Computed values

Q: What does PBE+D3(BJ) give for TiMoS4 (P-6m2) (pressure: 6 GPa)?
A: The Fermi-level density of states is 0.300 states/eV per atom.

Q: What does PBEsol give for PdNi2 (Immm)?
A: The atomic volume is 12 Å^3/atom.

Task: estimate the vdW-DF-cx result for hcp Tc (P63/mmc) (+2.4% uniaxial strain along [1-100], other dimensions held).
Answer: N(E) within ~0.2 eV of E_F 1.038 states/eV per atom, mean magnitude of the group velocity on the Fermi surface 4.892 10⁵ m/s and uniaxial stress σ (positive in tension) 11.48 GPa

Task: estimate the CHGNet 0.3.0 (machine-learned potential) result for Sn3WO8 (P2) (remark: without LO-TO splitting).
Answer: highest-frequency Γ mode without LO–TO splitting 487 cm-1

Q: What does PBEsol give for GeSi5C6 (P3m1)?
A: The atomic volume is 11 Å^3/atom.

Task: estimate the PBE result for CdHgZnTe3 (P3m1) (+1.6% axial strain in the [11-20] direction).
Answer: lattice parameter along the a axis 4.581 Å, c 11.22 Å, theoretical density 6.129 g/cc, average nearest-neighbor distance ⟨d_NN⟩ 2.773 Å, shortest Te nearest-neighbour distance 2.675 Å and longest Te bond length in the first coordination shell 2.867 Å

Task: estimate the r2SCAN+D3(BJ) result for TaMoC2 (P4/mmm) (-1% axial strain in the [110] direction).
Answer: atomic volume 11 Å^3/atom

Task: estimate the r2SCAN result for ordered Zr0.25Ti0.75Si0.5Ge0.5 (Pm) ((001) biaxial strain, ε_∥ = -1.5%, ε_⊥ = 0).
Answer: N(E) within ~0.2 eV of E_F 0.348 states/eV per atom, elastic strain energy 8.419 meV/atom and ⟨σ_∥⟩ (tension positive) -5.566 GPa

Task: estimate the PBE result for ordered Sr3Si0.5Ge0.5O (Pmma) (Pmma ordering, 67% unlike pairs).
Answer: energy relative to the ordered Imm2 structure -0.032 meV/atom

Q: What does HSE06 give for sulvanite Cu3NbS4 (P-43m)?
A: The calculated smallest valence-to-conduction band gap at the same k-point is 3.059 eV.

Q: What does PBE give for Ti5NbC3N3 (P3m1) (-3% axial strain in the [1-100] direction)?
A: The ⟨ε_⊥⟩ is 0.693 %.

Task: estimate the HSE06 result for Lu2O3 (P-4m2) (with the lattice vectors of Gd2O3).
Answer: calculated smallest valence-to-conduction band gap at the same k-point 2.678 eV
When unstrained Lu2O3 (Ia-3) is measured, the band gap is 5.5 eV.